Compound & Space group & Case & Theory & Formation energy [eV] \\
\hline
rhombohedral Y$_8$CTe$_3$S$_3$ & R$\bar{3}$m & neutral vacancy on the yttrium sublattice (5-fold site), 30-atom cell, μ$_i$ = μ$_i$(pure element) & PBEsol & 2.25 \\